{"compound": "BaHg", "space_group": "Pm-3m", "method": "DFT-PBEsol", "second-order elastic constant C44 [GPa]": 19.24, "isotropic Poisson ratio (VRH)": 0.258, "polycrystalline longitudinal sound velocity [km/s]": 2.510, "aggregate shear-wave velocity V_S [km/s]": 1.433, "Θ_D (elastic) [K]": 146.3}
{"compound": "MgGaAl", "space_group": "I4mm", "method": "PET-MAD-S 1.6 (machine-learned potential)", "second-order elastic constant C44 [GPa]": 14.87, "isotropic Poisson ratio (VRH)": 0.367, "polycrystalline longitudinal sound velocity [km/s]": 4.526, "aggregate shear-wave velocity V_S [km/s]": 2.072, "Θ_D (elastic) [K]": 265.4}
{"compound": "Cu2NiSiS4", "space_group": "I-42m", "method": "SevenNet-l3i5 (machine-learned potential)", "remark": "not the ground state", "second-order elastic constant C44 [GPa]": 37.11, "isotropic Poisson ratio (VRH)": 0.364, "polycrystalline longitudinal sound velocity [km/s]": 5.361, "aggregate shear-wave velocity V_S [km/s]": 2.477, "Θ_D (elastic) [K]": 320.2}
{"compound": "Ca3Cu2", "space_group": "P-3m1", "method": "PET-MAD-S 1.6 (machine-learned potential)", "second-order elastic constant C44 [GPa]": 21.65, "isotropic Poisson ratio (VRH)": 0.330, "polycrystalline longitudinal sound velocity [km/s]": 4.141, "aggregate shear-wave velocity V_S [km/s]": 2.087, "Θ_D (elastic) [K]": 233.5}
{"compound": "Sc2SnTe", "space_group": "R3m", "method": "PET-MAD-S 1.6 (machine-learned potential)", "second-order elastic constant C44 [GPa]": 40.44, "isotropic Poisson ratio (VRH)": 0.330, "polycrystalline longitudinal sound velocity [km/s]": 3.983, "aggregate shear-wave velocity V_S [km/s]": 2.005, "Θ_D (elastic) [K]": 226.6}
{"compound": "BeAg2SiS4", "space_group": "I-4", "method": "PET-OMat-S (machine-learned potential)", "second-order elastic constant C44 [GPa]": 24.15, "isotropic Poisson ratio (VRH)": 0.347, "polycrystalline longitudinal sound velocity [km/s]": 4.936, "aggregate shear-wave velocity V_S [km/s]": 2.386, "Θ_D (elastic) [K]": 297.0}
{"compound": "hafnium germanate", "space_group": "I4_1/amd", "method": "MACE-MPA-0 (machine-learned potential)", "second-order elastic constant C44 [GPa]": 74.17, "highest Γ-point phonon frequency of the simulation cell [cm^-1]": 867.2, "isotropic Poisson ratio (VRH)": 0.329, "polycrystalline longitudinal sound velocity [km/s]": 6.399, "aggregate shear-wave velocity V_S [km/s]": 3.232, "Θ_D (elastic) [K]": 473.1}
{"compound": "Sc3Ag2", "space_group": "P-3m1", "method": "PET-OMat-S (machine-learned potential)", "second-order elastic constant C44 [GPa]": 23.47, "isotropic Poisson ratio (VRH)": 0.340, "polycrystalline longitudinal sound velocity [km/s]": 4.371, "aggregate shear-wave velocity V_S [km/s]": 2.152, "Θ_D (elastic) [K]": 253.3}
{"compound": "SrIn2Se4", "space_group": "I422", "method": "PET-OMat-S (machine-learned potential)", "second-order elastic constant C44 [GPa]": 12.42, "isotropic Poisson ratio (VRH)": 0.266, "polycrystalline longitudinal sound velocity [km/s]": 3.038, "aggregate shear-wave velocity V_S [km/s]": 1.716, "Θ_D (elastic) [K]": 182.3}
{"compound": "Hf2RuPd", "space_group": "Fm-3m", "method": "DFT-HSE06", "second-order elastic constant C44 [GPa]": 68.52, "isotropic Poisson ratio (VRH)": 0.379, "polycrystalline longitudinal sound velocity [km/s]": 4.288, "aggregate shear-wave velocity V_S [km/s]": 1.895, "Θ_D (elastic) [K]": 244.9}
{"compound": "ordered Mg0.5Zn0.5Zr", "space_group": "P4mm", "method": "MACE-MPA-0 (machine-learned potential)", "second-order elastic constant C44 [GPa]": 50.99, "isotropic Poisson ratio (VRH)": 0.279, "polycrystalline longitudinal sound velocity [km/s]": 4.521, "aggregate shear-wave velocity V_S [km/s]": 2.504, "Θ_D (elastic) [K]": 303.0}
{"compound": "ordered Cd0.8Zn0.2O", "space_group": "I4", "method": "MACE-MPA-0 (machine-learned potential)", "second-order elastic constant C44 [GPa]": 46.87, "isotropic Poisson ratio (VRH)": 0.342, "polycrystalline longitudinal sound velocity [km/s]": 4.825, "aggregate shear-wave velocity V_S [km/s]": 2.367, "Θ_D (elastic) [K]": 337.2}
{"compound": "TlPbTeBr", "space_group": "R3m", "method": "PET-OMAD-S (machine-learned potential)", "second-order elastic constant C44 [GPa]": 13.66, "isotropic Poisson ratio (VRH)": 0.338, "polycrystalline longitudinal sound velocity [km/s]": 2.288, "aggregate shear-wave velocity V_S [km/s]": 1.132, "Θ_D (elastic) [K]": 116.0}
{"compound": "PtIrSi", "space_group": "F-43m", "method": "DFT-r2SCAN", "second-order elastic constant C44 [GPa]": 67.24, "isotropic Poisson ratio (VRH)": 0.330, "polycrystalline longitudinal sound velocity [km/s]": 5.052, "aggregate shear-wave velocity V_S [km/s]": 2.544, "Θ_D (elastic) [K]": 344.5}
{"compound": "YScAs2", "space_group": "R-3m", "method": "PET-OMAD-S (machine-learned potential)", "second-order elastic constant C44 [GPa]": 68.68, "isotropic Poisson ratio (VRH)": 0.245, "polycrystalline longitudinal sound velocity [km/s]": 5.311, "aggregate shear-wave velocity V_S [km/s]": 3.087, "Θ_D (elastic) [K]": 365.4}
{"compound": "MnCd3Se4", "space_group": "P-42m", "method": "DFT-PBEsol", "second-order elastic constant C44 [GPa]": 21.22, "highest Γ-point phonon frequency of the simulation cell [cm^-1]": 229.0, "largest on-site spin moment [μ_B]": 4.196, "isotropic Poisson ratio (VRH)": 0.371, "polycrystalline longitudinal sound velocity [km/s]": 3.651, "aggregate shear-wave velocity V_S [km/s]": 1.651}
{"compound": "Mg4HgSSe4", "space_group": "R3m", "method": "PET-OMat-S (machine-learned potential)", "second-order elastic constant C44 [GPa]": 14.18, "isotropic Poisson ratio (VRH)": 0.345, "polycrystalline longitudinal sound velocity [km/s]": 4.093, "aggregate shear-wave velocity V_S [km/s]": 1.988, "Θ_D (elastic) [K]": 222.0}
{"compound": "MnCo2AgN", "space_group": "P4/mmm", "method": "PET-OMat-S (machine-learned potential)", "second-order elastic constant C44 [GPa]": 60.28, "isotropic Poisson ratio (VRH)": 0.297, "polycrystalline longitudinal sound velocity [km/s]": 5.457, "aggregate shear-wave velocity V_S [km/s]": 2.933, "Θ_D (elastic) [K]": 430.8}
{"compound": "RbKZn2P2", "space_group": "P-3m1", "method": "PET-OMat-S (machine-learned potential)", "second-order elastic constant C44 [GPa]": 14.16, "isotropic Poisson ratio (VRH)": 0.225, "polycrystalline longitudinal sound velocity [km/s]": 4.497, "aggregate shear-wave velocity V_S [km/s]": 2.679, "Θ_D (elastic) [K]": 298.0}
{"compound": "TiIrPt", "space_group": "P6_3/mmc", "method": "PET-OMAD-S (machine-learned potential)", "second-order elastic constant C44 [GPa]": 77.67, "isotropic Poisson ratio (VRH)": 0.331, "polycrystalline longitudinal sound velocity [km/s]": 4.813, "aggregate shear-wave velocity V_S [km/s]": 2.419, "Θ_D (elastic) [K]": 330.1}
{"compound": "ordered Mg0.25Hg0.75O", "space_group": "I4/mmm", "method": "MACE-MPA-0 (machine-learned potential)", "second-order elastic constant C44 [GPa]": 36.38, "isotropic Poisson ratio (VRH)": 0.393}
{"compound": "BaSrAuAs", "space_group": "F-43m", "method": "DFT-PBEsol", "second-order elastic constant C44 [GPa]": 20.67, "isotropic Poisson ratio (VRH)": 0.264, "polycrystalline longitudinal sound velocity [km/s]": 3.275, "aggregate shear-wave velocity V_S [km/s]": 1.856, "Θ_D (elastic) [K]": 201.4}
{"compound": "Ga5P2As2Sb", "space_group": "I-4m2", "method": "GFN1-xTB (tight binding)", "second-order elastic constant C44 [GPa]": 34.79, "isotropic Poisson ratio (VRH)": 0.295, "empirical Vickers hardness estimate [GPa]": 4.373, "polycrystalline longitudinal sound velocity [km/s]": 4.628, "aggregate shear-wave velocity V_S [km/s]": 2.494, "Θ_D (elastic) [K]": 286.1}
{"compound": "SnAs4Se7", "space_group": "P-3m1", "method": "rVV10", "second-order elastic constant C44 [GPa]": 28.40, "isotropic Poisson ratio (VRH)": 0.247}
{"compound": "ordered BaMg1.5Zn0.5", "space_group": "R-3m", "method": "SevenNet-0 (machine-learned potential)", "second-order elastic constant C44 [GPa]": 10.08, "isotropic Poisson ratio (VRH)": 0.306, "polycrystalline longitudinal sound velocity [km/s]": 3.066, "aggregate shear-wave velocity V_S [km/s]": 1.622, "Θ_D (elastic) [K]": 170.2}
{"compound": "Zr3C2Si", "space_group": "P6_3/mmc", "method": "PET-MAD-S 1.6 (machine-learned potential)", "second-order elastic constant C44 [GPa]": 122.4, "isotropic Poisson ratio (VRH)": 0.261, "polycrystalline longitudinal sound velocity [km/s]": 6.965, "aggregate shear-wave velocity V_S [km/s]": 3.963, "Θ_D (elastic) [K]": 528.5}
{"compound": "Zr2Mo3Ir", "space_group": "R-3m", "method": "SevenNet-l3i5 (machine-learned potential)", "second-order elastic constant C44 [GPa]": 44.52, "isotropic Poisson ratio (VRH)": 0.424, "polycrystalline longitudinal sound velocity [km/s]": 5.143, "aggregate shear-wave velocity V_S [km/s]": 1.870, "Θ_D (elastic) [K]": 241.2}
{"compound": "ordered InAs0.8Sb0.2", "space_group": "I-4m2", "method": "DFT-PBEsol", "second-order elastic constant C44 [GPa]": 32.26, "isotropic Poisson ratio (VRH)": 0.298, "empirical Vickers hardness estimate [GPa]": 3.709, "polycrystalline longitudinal sound velocity [km/s]": 3.900, "aggregate shear-wave velocity V_S [km/s]": 2.093, "Θ_D (elastic) [K]": 225.2}
{"compound": "HfMoNi2Ge4", "space_group": "P4mm", "method": "PET-OMat-S (machine-learned potential)", "second-order elastic constant C44 [GPa]": 82.85, "isotropic Poisson ratio (VRH)": 0.312, "polycrystalline longitudinal sound velocity [km/s]": 4.851, "aggregate shear-wave velocity V_S [km/s]": 2.535, "Θ_D (elastic) [K]": 340.7}
{"compound": "YSc3GaN5", "space_group": "R3m", "method": "PET-OMat-S (machine-learned potential)", "second-order elastic constant C44 [GPa]": 76.89, "isotropic Poisson ratio (VRH)": 0.289, "polycrystalline longitudinal sound velocity [km/s]": 7.655, "aggregate shear-wave velocity V_S [km/s]": 4.168, "Θ_D (elastic) [K]": 607.9}
{"compound": "AgGa3As2Se2", "space_group": "P-4m2", "method": "DFT-PBEsol", "second-order elastic constant C44 [GPa]": 32.03, "isotropic Poisson ratio (VRH)": 0.313, "polycrystalline longitudinal sound velocity [km/s]": 4.271, "aggregate shear-wave velocity V_S [km/s]": 2.229, "Θ_D (elastic) [K]": 258.9}
{"compound": "NiCuAl2", "space_group": "R3m", "method": "PET-OMat-S (machine-learned potential)", "second-order elastic constant C44 [GPa]": 47.85, "isotropic Poisson ratio (VRH)": 0.332, "polycrystalline longitudinal sound velocity [km/s]": 5.707, "aggregate shear-wave velocity V_S [km/s]": 2.859, "Θ_D (elastic) [K]": 402.3}